| Compound | Case | Method | Remark | Arrhenius activation energy of the reaction from the adsorbed state (250 °C) [eV] | Log10 of the rate constant of the reaction from the adsorbed state in s⁻¹ (250 °C) | Log10 of the reaction probability per collision (250 °C) |
|---|---|---|---|---|---|---|
| pristine W(110) | reaction HfCp(NMe2)3 → C11H22HfN3* + H* (by C-H scission; HfCp(NMe2)3 = (cyclopentadienyl)tris(dimethylamido)hafnium) at a full inhibitor layer of ethanol (bound by EtOH → C2H5O* + ½ H2; 6.7 per nm²), in-plane cell area 1.48 nm², pressure of the gas 10 Pa | transition-state theory on rev-vdW-DF2//r2SCAN+rVV10 | not checked against measurements; an unconfirmed saddle; with estimated vibrations | 2.38 | -14.8 | -28.6 |